Calculated properties

## PuICl [C2/m]
r²SCAN+rVV10 results
Pu spin moment magnitude (with SOC): 4.99 μ_B
total spin moment (SOC included): 5.86 μB per formula unit

## ReH₂Cl₆ [C2/c]
r²SCAN+rVV10 results
Re spin moment magnitude (with SOC): 1.59 μ_B

## Ba₂CePuO₆ [P2₁/c]
DFT-r2SCAN results
Pu spin moment magnitude (with SOC): 3.34 μ_B
total spin moment (SOC included): 3.83 μB per formula unit

## Cs₂Na₂NpSe₄ [C2/m]
r²SCAN+rVV10 results
Np spin moment magnitude (with SOC): 2.92 μ_B
total spin moment (SOC included): 2.87 μB per formula unit